Calculated properties

Compound	Symmetry	Theory	Result
orthorhombic Sn₂ScCuSe₅	Cmc2₁, No. 36	r²SCAN+rVV10	Cu 3d PDOS per atom integrated over occupied states 9.6; normalized first moment of the occupied Cu 3d projected density of states about EF -2.52 eV; Sc 3d PDOS per atom integrated over occupied states 1.7; Sn 5s PDOS per atom integrated over occupied states 1.7; normalized first moment of the occupied Sn 5s projected density of states about EF -5.79 eV; Sn 5p PDOS per atom integrated over occupied states 1.8
Cu4Zn3Ga2	R-3m	r²SCAN	g(EF) 0.25 per eV per atom